Q: What does r²SCAN+rVV10 give for the interface between Ir(001) and La-ended La₂SiO₅(010) (X1 oxyorthosilicate structure) (remark: this method failed a lab check: a work of adhesion's change between two substrates)?
A: The work of separation (WoS) is 1.30 J/m2, the effective work of adhesion min(W_sep, 2γ_metal) is 1.30 J/m2 and the wetting angle θ is 129 °.

Q: What does r²SCAN+rVV10 give for CaF₂(111) grown on Bi₂Ti₄O₁₁(201̄), lattice match 2?
A: The work of interfacial separation is 0.434 J/m2, the shortest distance across the interface is 2.12 Å and the dipole-induced potential shift at the interface is -0.270 eV.